Calculated properties

Yb₂FeS₄ in I4₁/amd, no. 141, Ag incorporated on the Fe sublattice, 1 in 4 by HSE06 hybrid DFT (remark: 4f moments left out) → net spin moment of the cell 13 μB, largest spin moment on one atom 3.865 μB
indium(III) nitride (InN) in F4̄3m, no. 216, Ag incorporated on the In sublattice, 1 in 16 by r2SCAN meta-GGA → net spin moment of the cell 2.074 μB, largest spin moment on one atom 0.369 μB
copper zinc tin sulfide (Cu₂ZnSnS₄) in I4̄2m, no. 121, Be incorporated on the Sn sublattice, 1 in 4 by GGA-PBEsol (remark: doubtful: the moment doesn't fit the electron count, so bands are partly filled on this k-mesh) → net spin moment of the cell 0.520 μB, largest spin moment on one atom 0.032 μB
ordered Cd₀.₂₅Zn₀.₇₅O in P2₁, no. 4, neutral vacancy on the Cd sublattice, 32-atom cell by GGA-PBEsol (remark: doubtful: the moment doesn't fit the electron count, so bands are partly filled on this k-mesh) → net spin moment of the cell 1.823 μB, largest spin moment on one atom 0.264 μB
ordered Cd₀.₆Hg₀.₄Se₀.₈Te₀.₂ in P1, no. 1, Cu incorporated on the Hg sublattice (next to 2 Se and 2 Te), 1 in 6 by MS-PBEl (remark: doubtful) → net spin moment of the cell 0.462 μB, largest spin moment on one atom 0.108 μB
thortveitite-type Sc2Ge2O7 in C2/m, Cd substituting for Sc, 1 in 6 by r2SCAN meta-GGA → net spin moment of the cell 1 μB, largest spin moment on one atom 0.154 μB
TiSi₄C₅ in Cm, no. 8, P incorporated on the Si sublattice (site 4 of 4), 1 in 12 by DFT-LDA (remark: doubtful) → net spin moment of the cell 0.000 μB, largest spin moment on one atom 0.000 μB
CsKSeF₆ in P312, no. 149, neutral Cs self-interstitial, 27-atom cell by AM05 → net spin moment of the cell 1 μB, largest spin moment on one atom 0.181 μB
ordered Cs₀.₅Rb₁.₅CdSn in Pm, no. 6, neutral vacancy on the Rb sublattice (site 1 of 3), 32-atom cell by HSE06 hybrid DFT (remark: doubtful) → net spin moment of the cell 1 μB
GeSi₂ in P6₃/mmc, no. 194, neutral vacancy on the Si sublattice (next to 4 Si), 36-atom cell by DFT-LDA → net spin moment of the cell 0.000 μB, largest spin moment on one atom 0.000 μB
silicon-III, substitutional Ga, 1 in 64 by r2SCAN meta-GGA (remark: doubtful) → net spin moment of the cell 0.465 μB, largest spin moment on one atom 0.055 μB
Cs₂MnSe₂ in Ibam, no. 72, Sb incorporated on the Se sublattice, 1 in 12 by AK13 (remark: not the ground state) → net spin moment of the cell 29 μB, largest spin moment on one atom 4.475 μB